Computed values

Task: estimate the HSE06 hybrid DFT result for Sr2SnO4 (space group Cmce) (-3% biaxial strain in the (100) plane, other dimensions held).
Answer: avg. NN distance r_NN 2.100 Å, shortest center-to-vertex distance in the O coordination polyhedron 2.014 Å and maximum first-shell bond length around oxygen 2.018 Å